rev-vdW-DF2 with spin-orbit coupling gives a 0°-aligned ZrSe2-on-GaSe heterobilayer with AbbA-BcA stacking order (site order bottom to top, uppercase = anion, coherently strained layers) (remark: not checked against measurements) a VB edge position at Γ relative to E_vac on the upper side of -5.624 eV, a VBM weight on layer 1 from the bottom of 1 %, a VBM weight on layer 2 from the bottom of 99 %, a conduction band minimum at M relative to the top vacuum level of -5.352 eV, a contribution of layer 1 from the bottom to the conduction band minimum of 1 % and a contribution of layer 2 from the bottom to the conduction band minimum of 99 %.